{"formula": "W3MoS4O4", "sg": "Pm", "xc": "HSE06+D3(BJ)", "formation energy per atom [eV/atom]": -1.37}
{"formula": "Nb2S5", "sg": "C2/m", "xc": "MACE-MPA-0 (machine-learned potential)", "remark": "doubtful: it relaxed to a cell whose proportions differ from the given one's by over 8%", "formation energy per atom [eV/atom]": -0.59}
{"formula": "monoclinic Ba₂SrAl₂As₄", "sg": "C2/m", "xc": "PET-OMAD-S (machine-learned potential)", "formation energy per atom [eV/atom]": -0.94}
{"formula": "tetragonal AlTlSb₂", "sg": "I4̄2d", "xc": "r2SCAN+SOC", "formation energy per atom [eV/atom]": -0.09}
{"formula": "rhombohedral CrPbS₂", "sg": "R3̄m", "xc": "DFT (PBEsol)", "formation energy per atom [eV/atom]": -0.57}
{"formula": "TaVN", "sg": "P-3m1", "xc": "OFR2", "formation energy per atom [eV/atom]": -0.96}
{"formula": "monoclinic Ag₂HgSiS₃Se", "sg": "Cm", "xc": "SevenNet-0 (machine-learned potential)", "formation energy per atom [eV/atom]": -0.31}
{"formula": "hexagonal LiCuS", "sg": "P6₃/mmc", "xc": "HSE06 hybrid DFT", "formation energy per atom [eV/atom]": -0.83}
{"formula": "SrPdPt2O6", "sg": "Cmmm", "xc": "r2SCAN meta-GGA", "formation energy per atom [eV/atom]": -1.19}
{"formula": "orthorhombic AuSbS₂", "sg": "Pnma", "xc": "r2SCAN+D3(BJ)", "formation energy per atom [eV/atom]": -0.14}
{"formula": "trigonal TiV₂Rh₉", "sg": "P3̄m1", "xc": "MS-PBEl", "formation energy per atom [eV/atom]": -0.54}
{"formula": "rhombohedral SrBaSeTe", "sg": "R3m", "xc": "PBEsol+D3(BJ)", "remark": "doubtful: it includes the strain energy of another functional's geometry", "formation energy per atom [eV/atom]": -1.88}
{"formula": "Li2Al2SSe3", "sg": "C2", "xc": "DFT (PBEsol)", "formation energy per atom [eV/atom]": -1.11}
{"formula": "monoclinic In₃AlP₃As", "sg": "Cm", "xc": "r2SCAN meta-GGA", "formation energy per atom [eV/atom]": -0.45}
{"formula": "trigonal MgHg₅Se₄Te₂", "sg": "P31m", "xc": "r2SCAN+D3(BJ)", "formation energy per atom [eV/atom]": -0.39}
{"formula": "wurtz-stannite AgCd₂GaSe₄", "sg": "Pmn2₁", "xc": "DFT-LDA", "remark": "doubtful: it includes the strain energy of another functional's geometry", "formation energy per atom [eV/atom]": -0.44}
{"formula": "tetragonal PbHg₄Se₄Te", "sg": "I4̄m2", "xc": "r2SCAN+SOC", "remark": "doubtful: it includes the strain energy of another functional's geometry", "formation energy per atom [eV/atom]": -0.26}
{"formula": "trigonal Ga₃Al₃As₂Sb₄", "sg": "P3m1", "xc": "r2SCAN meta-GGA", "formation energy per atom [eV/atom]": -0.28}
{"formula": "rhombohedral La₂CoNiSe₆", "sg": "R3̄", "xc": "r2SCAN+rVV10", "formation energy per atom [eV/atom]": -1.20}
{"formula": "orthorhombic GaNbO₄", "sg": "Cmcm", "xc": "DFT (PBEsol)", "formation energy per atom [eV/atom]": -2.26}
{"formula": "monoclinic Ag₂CdGeS₃Se", "sg": "Cm", "xc": "HSE06 hybrid DFT", "formation energy per atom [eV/atom]": -0.43}
{"formula": "orthorhombic Nb₂Ga₃Pd₃", "sg": "C222", "xc": "r2SCAN+SOC", "formation energy per atom [eV/atom]": -0.30}
{"formula": "monoclinic MnSnS₄", "sg": "P2/m", "xc": "r2SCAN+rVV10", "formation energy per atom [eV/atom]": -0.70}
{"formula": "rhombohedral LaIn₄AgS₈", "sg": "R3m", "xc": "DFT (PBEsol)", "formation energy per atom [eV/atom]": -0.78}